* Na2LaCeSn2 in P-6m2: r2SCAN energy above the hull (EAH) 1 meV per atom, density of states at the Fermi energy 0.11 per eV per atom, γ$_{band}$ 1.62 mJ/(mol K²)
* In$_3$Ga in Pmmn: r2SCAN energy above the hull (EAH) 51 meV per atom
* BaPtIO6 in P312: r2SCAN energy above the hull (EAH) 114 meV per atom, cohesive energy per atom 3.96 eV atom⁻¹, ρ 6.38 g/cc, formation energy E$_f$ calculated with spin–orbit coupling (SOC) -1.072 eV atom⁻¹
* BaAlCr$_2$O$_8$ in P1: r2SCAN+U energy above the hull (EAH) 80 meV per atom, ρ 3.92 g/cc
* BaIn$_{11}$ in I4$_1$/amd: r2SCAN energy above the hull (EAH) 63 meV per atom
* Zr2MnIn in Pmma: r2SCAN energy above the hull (EAH) 104 meV per atom, density of states at the Fermi energy 0.35 per eV per atom, γ$_{band}$ 3.32 mJ/(mol K²)
* MgAgIn$_{14}$ in P4/mmm: r2SCAN energy above the hull (EAH) 40 meV per atom
* Mg$_2$In$_8$Al in P4/mmm: r2SCAN energy above the hull (EAH) 52 meV per atom
* Ti$_4$WMn$_5$ in P4/mmm: r2SCAN energy above the hull (EAH) 34 meV per atom
* MgCr$_2$B$_6$ in Immm: r2SCAN energy above the hull (EAH) 71 meV per atom
* MoS$_2$Cl$_3$ in P2$_1$/c: r2SCAN+U+rVV10 energy above the hull (EAH) 196 meV per atom
* Ca$_5$TaN$_4$F$_2$ in Amm2: r2SCAN energy above the hull (EAH) 81 meV per atom, cohesive energy per atom 5.23 eV atom⁻¹, formation energy E$_f$ calculated with spin–orbit coupling (SOC) -1.953 eV atom⁻¹
* CrH2Br6 in C2/c: r2SCAN+U+rVV10 energy above the hull (EAH) 94 meV per atom, ρ 3.74 g/cc
* manganese mononitride (MnN) in P6$_3$/mmc: r2SCAN energy above the hull (EAH) 11 meV per atom, cohesive energy per atom 4.59 eV atom⁻¹, density of states at the Fermi energy 0.26 per eV per atom, γ$_{band}$ 1.22 mJ/(mol K²), ρ 5.34 g/cc
* SrPtIO$_6$ in P312: r2SCAN energy above the hull (EAH) 106 meV per atom, cohesive energy per atom 3.94 eV atom⁻¹, ρ 6.33 g/cc, formation energy E$_f$ calculated with spin–orbit coupling (SOC) -1.080 eV atom⁻¹
* Ni$_3$Pd$_5$ in Cmmm: r2SCAN energy above the hull (EAH) 40 meV per atom, density of states at the Fermi energy 0.76 per eV per atom, γ$_{band}$ 14.32 mJ/(mol K²)
* Rb$_5$HfS$_4$ in Pmmn: r2SCAN+rVV10 energy above the hull (EAH) 74 meV per atom, cohesive energy per atom 3.70 eV atom⁻¹, ρ 3.15 g/cc, formation energy E$_f$ calculated with spin–orbit coupling (SOC) -1.380 eV atom⁻¹
* Ba5As3 in P63/mcm: r2SCAN+rVV10 energy above the hull (EAH) 0.0 meV per atom, cohesive energy per atom 3.83 eV atom⁻¹, ρ 5.12 g/cc
* TcSCl$_3$ in P-1: r2SCAN+rVV10 energy above the hull (EAH) 64 meV per atom, cohesive energy per atom 3.56 eV atom⁻¹, ρ 3.16 g/cc
* Ti5MoMn6 in Immm: r2SCAN energy above the hull (EAH) 39 meV per atom
* BaNiRh2 in R3m: r2SCAN energy above the hull (EAH) 52 meV per atom
* BaIrGe in P4/nmm: r2SCAN+rVV10 energy above the hull (EAH) 0.0 meV per atom, cohesive energy per atom 5.29 eV atom⁻¹, density of states at the Fermi energy 0.49 per eV per atom, γ$_{band}$ 3.45 mJ/(mol K²), ρ 7.91 g/cc
* In$_5$Ga$_4$ in C2/m: r2SCAN energy above the hull (EAH) 71 meV per atom
* Sm$_3$SbO$_3$ in C2/m: r2SCAN energy above the hull (EAH) 23 meV per atom, formation energy E$_f$ calculated with spin–orbit coupling (SOC) -3.037 eV atom⁻¹
* ScP$_5$ in P2$_1$/m: r2SCAN energy above the hull (EAH) 44 meV per atom
* Ba$_2$Rh$_3$ in Cmce: r2SCAN energy above the hull (EAH) 3 meV per atom
* AuIn$_4$ in Ccce: r2SCAN energy above the hull (EAH) 32 meV per atom
* Na$_3$CrNp$_2$N$_6$ in C2/m: r2SCAN energy above the hull (EAH) 40 meV per atom
* SmGa in Cmcm: r2SCAN energy above the hull (EAH) 0.0 meV per atom
* Fr$_2$AlF$_6$ in Fm-3m: r2SCAN energy above the hull (EAH) 40 meV per atom, ρ 5.08 g/cc, formation energy E$_f$ calculated with spin–orbit coupling (SOC) -3.047 eV atom⁻¹
* Gd2Re2Si2B in C2/m: r2SCAN energy above the hull (EAH) 9 meV per atom
* Nb$_3$Mn$_8$Rh in P3m1: r2SCAN energy above the hull (EAH) 80 meV per atom